{"compound": "zinc-blende AlAs(110) slab", "space_group": "F-43m", "system": "10.1 Å thick film", "method": "PW91", "E_vac − E_CBM [eV]": 4.52, "observed": "AlAs (zincblende, F-43m): electron affinity 3.51 eV (298 K)"}
{"compound": "InGaSe2", "space_group": "P3m1", "system": "sheet, 3 layers", "method": "HSE06+D3(BJ)", "remark": "doubtful", "E_vac − E_CBM [eV]": 4.16}
{"compound": "Sc2Se2Te", "space_group": "R-3m", "system": "nanosheet, 1-layer", "method": "rev-vdW-DF2", "E_vac − E_CBM [eV]": 4.76}
{"compound": "ordered Mg0.25Zn0.75O(11-20) slab", "space_group": "P3m1", "system": "6.5 Å thick film", "method": "vdW-DF-C09", "E_vac − E_CBM [eV]": 4.01}
{"compound": "wurtzite CGe(10-10) slab", "system": "8.4 Å layer with hydrogen surface passivation", "method": "PBE+D3(BJ)", "E_vac − E_CBM [eV]": 1.76}
{"compound": "O2PbZn(010) slab", "space_group": "P2_1/m", "system": "5.5 Å thick film", "method": "PBEsol", "E_vac − E_CBM [eV]": 2.71}
{"compound": "In3PSb2(11-20) slab", "space_group": "P3m1", "system": "6.8 Å thick film", "method": "PBE+D3", "E_vac − E_CBM [eV]": 4.29}
{"compound": "BN", "space_group": "Fmm2", "system": "nanosheet, thickness of 5 layers", "method": "HSE06@PBE", "E_vac − E_CBM [eV]": 1.06, "observed": "BN (cubic, F-43m): electron affinity -0.3 eV"}